DFT results

hexagonal Nb₂TaN₃ (space group P6̄m2), neutral Nᵢ, 24 atoms per supercell, pure elements as reference; r²SCAN (remark: doubtful: it includes the strain energy of another functional's geometry); energy of formation: 5.61 eV